Task: estimate the r2SCAN+rVV10 with HSE06 band edges result for a Te antisite on the Se site (Te_Se) in Ag2SnTeSe2 (Cmc21) (in the growth limit that most favours this defect).
Answer: formation energy at the VBM for charge state 0 -0.01 eV and formation energy at the VBM for charge state -2 2.33 eV